DFT results

With HSE06 + SOC, we obtain for the junction between MgS and GaAs₀.₉₃₇₅P₀.₀₆₂₅, pseudomorphic on GaAs(110) a hole barrier from the first layer into the second of -2.670 eV, a calculated first layer's gap of 4.532 eV and a calculated second layer's gap of 1.349 eV.

Calculations on the amorphous SiO₂/largely crystalline HfO₂ stack with an Lu–Sn oxide layer, 75% Lu and 25% Sn with r²SCAN with HSE06's opening (remark: a learned potential made the glass) yield a calculated slab gap of 4.013 eV.

With r²SCAN+rVV10, we obtain for Pt(001)/polar orthorhombic hafnia-structured ZrO₂(110) (remark: this method failed a lab check: a work of adhesion's change between two substrates) a work of separation of 1.68 J/m², a work of adhesion (at most twice the metal's surface energy) of 1.68 J/m² and a contact angle of 109 degrees.

Calculations on an a-La₀.₇Zn₀.₃O₁.₃₅/4H-SiC stack with dielectric-dependent PBE0 (remark: a learned potential made the glass) yield a calculated insulator gap of 4.840 eV.

With r²SCAN+rVV10 with HSE06 band edges, we obtain for R-3m Ba3As2O8(01-12) on P42/mnm ZnF2(100) a valence offset (film less substrate) of 2.02 eV and a conduction offset (film less substrate) of 2.13 eV.

With r2SCAN, we obtain for a Bi₃Hf gate on a-SiO₂ (remark: a learned potential made the glass) an effective work function of 4.135 eV, a work function of the parted electrode of 4.193 eV and a unrelaxed work of separation of 0.032 J/m².

With r²SCAN with hybrid band edges, we obtain for an a-Zr₀.₉Al₀.₁O₁.₉₅/4H-SiC stack (remark: a learned potential made the glass) a hole barrier of 2.078 eV.

Calculations on ThIr₅(0001)/Te₂O₅(001) with r²SCAN+rVV10 yield a shortest distance across of 2.10 Å and an interface dipole of -1.10 eV.

With r²SCAN+rVV10, we obtain for Mg(0001) on Ti-ended Ti5Si3(10−11) (Mn5Si3 structure) a work of separation of 2.14 J/m², a work of adhesion (at most twice the metal's surface energy) of 1.33 J/m², a contact angle of 0 degrees and a spacing of 1.80 Å.

Calculations on Ta₂C(01-11)/YScO₃(001) with r²SCAN+rVV10 (remark: this method failed a lab check: work of separation) yield a work of separation of 2.11 J/m².

With r²SCAN with HSE06 band edges, we obtain for Cr3Ge on AlGaN2(10-10) (remark: this method failed its lab check) an electron barrier of 1.95 eV and a hole barrier of 2.23 eV.

With r²SCAN+rVV10 with HSE06 band edges, we obtain for Ir(111) on SrHfO3(001) (orthorhombic perovskite structure) an electron barrier of 2.68 eV.

Calculations on CaZn₂As₂(10-11) covered by InGaAs₂(100) [zincblende (110)] with r²SCAN+rVV10 with HSE06 band edges yield a valence offset (film less substrate) of -0.31 eV and a conduction offset (film less substrate) of -0.97 eV.

With r²SCAN+rVV10, we obtain for CrB(010)/InN(10-10) a shortest distance across of 1.90 Å and an interface dipole of -0.25 eV.

With r2SCAN, we obtain for P in place of Si at the interface of NiSi(100) on Si(111) (1.3×10¹⁴ per cm²) (remark: an idealized interface; this method failed its lab check) an electron barrier of 0.24 eV and a hole barrier of 0.53 eV.

Calculations on the Au impurity in HCP Co at T = 650 K with r2SCAN yield a free energy of segregation to grain boundaries of -0.318 eV, a segregation energy at the deepest site of -0.423 eV and a volume added per dissolved atom of 7.793 Å³.

Calculations on the Cr(100)/NiO(100) interface with r²SCAN+rVV10 with HSE06 band edges (remark: this method failed a lab check: a barrier's change between two metals on one substrate) yield an electron barrier of 1.59 eV and a hole barrier of 3.04 eV.

Calculations on LiAlGe(110) covered by tetragonal BaTiO₃(100) with r²SCAN+rVV10 with HSE06 band edges yield a valence offset (film less substrate) of -3.65 eV and a conduction offset (film less substrate) of -0.69 eV.

Calculations on the LaIr₅/3C-SiC(110) contact with r²SCAN with HSE06 band edges (remark: this method failed its lab check) yield an electron barrier of 0.88 eV and a hole barrier of 1.34 eV.

Calculations on KNbO3/Ca0.5Pb0.5Zr0.5Ti0.5O3 on Ba0.5Pb0.5Hf0.5Ti0.5O3(001) with a dielectric-dependent hybrid + SOC yield a hole barrier from the first layer into the second of -0.908 eV, a calculated first layer's gap of 2.784 eV and a calculated second layer's gap of 3.099 eV.

Calculations on TiRe(100)/CdSiAs₂(101) with r²SCAN+rVV10 (remark: this method failed a lab check: work of separation) yield a work of separation of 3.09 J/m².

With r²SCAN+rVV10, we obtain for MgF₂(100)/Bi₂Te₃(0001) a work of separation of 0.17 J/m², a shortest distance across of 3.19 Å and an interface dipole of -0.02 eV.

With r²SCAN with HSE06 band edges, we obtain for a crystalline Rh gate on a-HfO₂ (remark: a learned potential made the glass; doubtful) a hole barrier of 2.988 eV.

Calculations on monolayer CdPSe₃ stacked on monolayer In2Se3-oct with r²SCAN+rVV10 yield a binding energy of 12.33 meV/Å², a spacing of 3.522 Å and an interface dipole of -0.09 eV.